pre-reaction complex of the gas-phase protolysis Sn(OH)3Cl + H2O → Sn(OH)4 + HCl, calculated as a singlet / ωB97X-D3(BJ) / Sn-Cl distance (bond that the reaction breaks): 2.30 Å / Sn-Cl Mayer bond order (bond that the reaction breaks): 0.98 / H-O distance (bond that the reaction breaks): 0.97 Å / H-O Mayer bond order (bond that the reaction breaks): 0.95 / Sn-O distance (bond that the reaction forms): 2.35 Å / Sn-O Mayer bond order (bond that the reaction forms): 0.40